compound & space group & case & theory & remark & result & experimental value \\
\hline
ordered CdSe$_{0.25}$Te$_{0.75}$ & Cm & under biaxial strain of +2.4% in the (100) plane & DFT (r2SCAN) & - & hole mass (harmonic mean over directions) 0.217 m_e; mean in-plane stress, positive in tension 1.685 GPa & - \\
Cu1 Ga1 Se2 & I4$_{1}$/amd & - & DFT-PBEsol & doubtful: it includes the strain energy of another functional's geometry & formation energy -0.26 eV/atom & Cu1 Ga1 Se2 (I-42d): formation enthalpy = -316.6 kJ/mol \\
C1 Si1 & P3m1 & - & DFT-PBE & - & electron effective mass 0.36 m_e & C1 Si1 (phase not stated): electron mass = 0.6 m_e (mean value) \\
Ba2 Ge1 Mo1 O6 & P4/mmm & - & DFT-PBEsol & - & magnetic moment 0.00 μB/atom & - \\